Computed values

HSE gives a two-dimensional (2D) nanosheet of CuI in P3m1 (3-layer slab) an EA of 2.49 eV. Measurements on CuI (F-43m) find an electron affinity of 3 eV.
GGA-PBEsol predicts that the (110) facet of ordered Cd₀.₅Hg₀.₅Te in Pmc2₁ (film thickness 8.0 Å) has an EA of 4.10 eV.
RPBE predicts that the (112̄0) facet of hexagonal-diamond Ge (film thickness: 12.2 Å, termination: H) has an EA of 3.28 eV.
r²SCAN+rVV10 predicts that a sheet of NaLiNb2Br12 in Pc (1 layer) (remark: doubtful) has an EA of 5.27 eV.
PBEsol+D3(BJ) gives the (112̄0) facet of ordered Sn₀.₅Ge₀.₅ in P3m1 (film thickness: 8.6 Å, termination: H) an EA of 3.87 eV.
GGA-PBEsol predicts that the (110) facet of γ-BrCu (film thickness 4.0 Å) has an EA of 3.23 eV.
GGA-PBEsol predicts that the (010) facet of MgS₃SeZn₃ in Cm (film thickness 7.8 Å) has an EA of 3.53 eV.
WC predicts that a two-dimensional (2D) nanosheet of Hf₂Se₆Zr in R3̄ (2-layer slab) has an EA of 5.24 eV.
HSE predicts that the (001) facet of rock-salt PbTe in Fm3̄m (film thickness 19.3 Å) has an EA of 3.48 eV. Measurements on PbTe (cubic, Fm-3m) find an electron affinity of 4.6 eV (298 K).
PBEsol+D3 predicts that a two-dimensional (2D) nanosheet of ordered CdI₁.₅Cl₀.₅ in R3̄m (3-layer slab) has an EA of 4.10 eV.
DFT-LDA gives the (110) facet of ordered Sc₀.₆Ga₀.₄N in I4/mmm (film thickness 4.4 Å) an EA of 3.73 eV.
HSEsol gives the (112̄0) facet of In₂P₃Tl in P3m1 (film thickness 4.2 Å) an EA of 3.52 eV.
GGA-PBE gives the (112̄0) facet of ordered Mg₀.₅Zn₀.₅O in R3̄m (film thickness 6.0 Å) an EA of 3.48 eV.
GGA-PBEsol predicts that the (001) surface of gamma-SnF2 in P41212 (6.1 Å film) has an EA of 2.96 eV.
HSE predicts that a two-dimensional (2D) nanosheet of ordered PtSe₀.₂₅S₁.₇₅ in P3m1 (2-layer slab) (remark: doubtful) has an EA of 4.71 eV.
r²SCAN predicts that the (100) surface of Cd2SSe in P4/nmm (10.0 Å film) has an EA of 4.68 eV.
revPBE predicts that the (001) facet of ordered Ge₀.₅Sn₀.₅O₂ in P2₁/c (film thickness 5.1 Å) has an EA of 5.97 eV.
WC gives the (110) facet of cubic GaN (film thickness 9.7 Å) an EA of 4.34 eV. Experiment gives GaN (wurtzite, P63mc) an electron affinity of 4.1 eV (298 K).
GGA-PBE predicts that the (100) surface of SnSi2Ge3 in I-4m2 (8.1 Å film, hydrogen-capped) has an EA of 3.51 eV.
RPBE gives the (112̄0) facet of ordered AlP₀.₅As₀.₅ in R3m (film thickness 7.9 Å) an EA of 4.22 eV.
rev-vdW-DF2 gives a two-dimensional (2D) nanosheet of 2H-Te₂W (1 layer thick) an EA of 3.79 eV.
HSE06@PBE gives the (100) facet of α-cristobalite O₂Si (film thickness 7.4 Å) an EA of 1.69 eV. When O2Si (phase not stated) is measured, the electron affinity is 0.9 eV.
GGA-PBE predicts that the (100) facet of Cu₂PbS₄Zn in I4̄ (film thickness 5.5 Å) has an EA of 4.32 eV.
LAK gives a (110) film of PbSe (about 9 Å thick) an EA of 3.40 eV.
DFT-LDA predicts that a two-dimensional (2D) nanosheet of Sb₂SeTe₂ in R3m (1 layer thick) (remark: doubtful) has an EA of 4.75 eV.
GGA-PBE predicts that the (112̄0) facet of Al₂O₃ in R3m (film thickness 6.1 Å) has an EA of 2.76 eV. As measured, Al2O3 (phase not stated) has an electron affinity of 1.35 eV.
revTPSS predicts that a sheet of Bi3SbAs2Se3Te6 (remark: doubtful) has an EA of 4.97 eV.
GGA-PBEsol predicts that the (100) facet of HfMoO₅ in Pmn2₁ (film thickness 7.7 Å) has an EA of 4.96 eV.
r²SCAN+D4 gives the (100) facet of AlAs₄Ga₄P in Imm2 (film thickness 8.0 Å) (remark: doubtful: the k-points may have missed a band edge, or a crossing of bands) an EA of 3.99 eV.
HSE06@PBE predicts that a (010) film of BaSnS2 (about 12 Å thick, with Ca for the outermost Ba) has an EA of 2.29 eV.
DFT-LDA gives a two-dimensional (2D) nanosheet of Pt₂Se₃Te₃Zr in Cm (2-layer slab) (remark: doubtful) an EA of 4.64 eV.
HSE06@PBE predicts that the (111) surface of C in Fd-3m (6.2 Å film, hydrogen-capped) has an EA of 0.75 eV.